{"compound": "uncovered (111) face of palladium", "system": "O atom (bonded to 3 Pd of the surface) of adsorbed atomic O, at a coverage of 0.95/nm²", "method": "r2SCAN+rVV10", "minimum O–Pd bond distance to the substrate [Å]": 1.97, "d_max(O–Pd_surf) [Å]": 1.98, "height relative to the topmost heavy atom of the surface before adsorption [Å]": 1.1}